Simulation summary

ωB97M-V/SMD//B3LYP-D4 predicts that the aqueous oxidation of the Ge-Ge bond of Ge(SiH3)2(OH)-GeH3 (a cluster model of SiGe) by HO2⁻ (3 further explicit waters, etchant at 1 mol/L, one-step oxidation) (remark: this method missed its lab check; the change with temperature is unreliable; ωB97M-V's barriers for Ge and SiGe are far above those from measured etch rates) has a maximum Gibbs energy rise from the reactants or any minimum to a later transition state at 80 °C of 89.4 kJ/mol and a common logarithm of the transition-state theory (TST) rate per bond per second in 1 molar etchant at 80 °C of -0.4. B2GP-PLYP-D3(BJ)//ωB97X-D3(BJ) predicts that the gas-phase dissociation BMe2(NMe2) → BMe2 + NMe2 (remark: not checked against measurements) has a BDE at 0 K of 5.23 eV. ωB97M-V//ωB97X-D3(BJ) gives the reactant complex of the gas-phase abstraction CuI + SiH3 → Cu + SiH3I (spin doublet) (remark: not checked against measurements) a ΔH(298 K) relative to separated reactants of -109.3 kJ/mol. r²SCAN gives an O atom (bonded to 4 In; to 4 In and 1 Zn without the defect; 3.76 Å from the defect) at an O vacancy (charge +2; the missing O was bonded to 3 In and 1 Ga; nearest metals Ga at 2.2 Å, In at 2.3 Å, In at 2.4 Å, In at 2.5 Å and Zn at 3.2 Å) in amorphous In-Ga-Zn oxide (In:Ga:Zn = 3:1:2) (remark: such values missed their lab check; a learned potential made the glass) a ¹⁷O quadrupole coupling C_Q (eQV_zz/h) of 1.58 MHz and an EFG asymmetry parameter η of 0.84. harmonic transition-state theory on RPBE//rev-vdW-DF2 predicts that the reaction C6H6* → cyclo[CCHCHCHCHCH]* + H* on Si-terminated C49-TiSi2(021) (axes a < c < b) has a log10 of the site-normalized backward rate constant in s⁻¹ at unit coverages, 300 °C of 0.3 and a log10 of the reactive sticking probability at 300 °C of -16.6. HSE06-D3(BJ)//r²SCAN+rVV10 gives the reaction PH3(g) → PH2* + H* (dissociative adsorption) at the two atoms of one dimer (bare Si and bare Si) on clean Si(001)-(2×1) with a single substitutional Ga in the top layer, at the nearest equivalent site not directly bonded to the reaction site (surface cell area 2.36 nm²) (remark: r2SCAN+rVV10 missed its lab check on barriers) an ETS − E(separated reactants) of -0.56 eV and a reverse barrier of 1.85 eV. binary-encounter-Bethe (BEB) theory on Hartree-Fock orbitals with an ωB97M-V threshold predicts that gaseous Ga(OH)3 (name: trihydroxogallium) (remark: not checked against measurements) has a Maxwell-averaged electron ionisation rate coefficient ⟨σv⟩ at Te = 2 eV of 7.2e-17 m³/s, a Maxwell-averaged electron ionisation rate coefficient ⟨σv⟩ at Te = 3 eV of 8e-16 m³/s, a Maxwell-averaged electron ionisation rate coefficient ⟨σv⟩ at Te = 5 eV of 6.7e-15 m³/s and a Maxwell-averaged electron ionisation rate coefficient ⟨σv⟩ at Te = 10 eV of 4.2e-14 m³/s. optB86b-vdW predicts that antiparallel BL HfSe₂ in the AbC AcB → AbC BaC sliding transition (stacking notation starts at the bottom, capitals mark anions) (remark: the same calculation in r2SCAN+rVV10 missed its lab check; sensitive to the choice of valence shells) has a width of a shear stacking boundary according to the Frenkel-Kontorova model of 4.47 nm. scalar-relativistic r²SCAN gives an isolated pair of neutral Li and Xe atoms (lowest electronic state found, spin-unrestricted) a net unpaired electron count at an internuclear distance of 2.4 Å of 1, a net unpaired electron count at an internuclear distance of 2.6 Å of 1, a net unpaired electron count at an internuclear distance of 2.8 Å of 1, a net unpaired electron count at an internuclear distance of 3 Å of 1, a net unpaired electron count at an internuclear distance of 3.25 Å of 1 and a net unpaired electron count at an internuclear distance of 3.5 Å of 1. r²SCAN+rVV10 gives one He atom in threefold-coordinated (sp²) amorphous BN (static geometry at the minimum-energy site of one simulation cell, centre 2.76 Å from the closest atom of the guest-free glass, closest contact He···B = 2.76 Å) (remark: the glass is a bond-switching model) a largest harmonic wavenumber of the guest species with the host immobilized of 200 cm-1, a rigid-host harmonic frequency ω of guest mode 2 (in descending order of frequency) of 160 cm-1 and a 3rd highest harmonic normal-mode frequency of the gas species with the glass network fixed of 70 cm-1. r²SCAN+rVV10 gives aniline adsorbed on bare Cu(111) (0.88 nm² cell) a shortest distance from the molecule's N to the surface's Cu of 2.21 Å and a net QTAIM (Bader) charge of the adsorbed species of 0.06 e. LDA gives polar orthorhombic (Pca21) Hf0.5Zr0.5O2 with Ce on 6.25% of the cation sites ((001) film at +1% biaxial strain, one quasi-random Hf15Zr15Ce2O64 cell, uniform polarization reversal with the polar and spacer layers swapping roles) (remark: not checked against measurements) an energy of the switched state relative to the initial state, with the dopant sites unchanged of -0.2 meV per formula unit and a Psp (half the switching charge along c) of 50.8 μC/cm². GGA-PBEsol predicts that antipolar orthorhombic (Pbca) ZrO2 with Ce on 6.25% of the cation sites, with the dopants filling adjacent cation planes in turn, normal to the polar phase's c axis (unstrained Zr₃₀Ce₂O₆₄ supercell) (remark: not checked against measurements) has a relative energy (polar Pca2_1 phase = 0) of -8.5 meV per formula unit. detailed balance with unit sticking on optB88-vdW//rev-vdW-DF2 gives CH₂CCH₂ adsorbed on Si-terminated IrSi(011) (axes b < a < c) (remark: the same calculation in rev-vdW-DF2 missed its lab check on binding energies) a log10(k_des/s⁻¹) at 200 °C of 1.2, a log10(k_des/s⁻¹) at 300 °C of 4.1 and a log10(k_des/s⁻¹) at 400 °C of 6.2. RPBE//rev-vdW-DF2 gives the surface reaction Ti(NH)Cl₄(ads) → Ti(HCl)NCl₃(ads) on TiN(100) with N/Ti termination (remark: this method puts whole depositions too far uphill) a reaction energy with each species adsorbed separately of 1.32 eV. HSE06 on r²SCAN geometries gives the γ-line for a rigid shift of 1/6[112̄] on the (111) plane of BAs (F4̄3m) (twinning GSFE path, glide set, starting from a crystal with an intrinsic stacking fault on the adjacent plane) (remark: not checked against measurements) an unstable stacking fault energy γ_usf relative to the perfect crystal, relaxed only along the fault normal of 2643 mJ/m² and a GSFE at full slip relative to the perfect crystal, out-of-plane relaxation only of 31.0 mJ/m².